Simulation summary

Crystal  Space group  System  Method  Mean lattice thermal conductivity in grains of 20 nm at 300 K by the Boltzmann equation in r2SCAN+U, with one element's mass changed [W/(m K)]
LiCo$_4$AlO$_8$  F$\bar{4}$3m  temperature: 300, grain: 20, mass of: Li, mass: 28.0  Boltzmann equation in r2SCAN+U, with Li's mass set to 28  8.65
CuBO$_2$  I$\bar{4}$m2  temperature: 300, grain: 20, mass of: B, mass: 27.0  Boltzmann equation in r2SCAN+U, with B's mass set to 27  24.39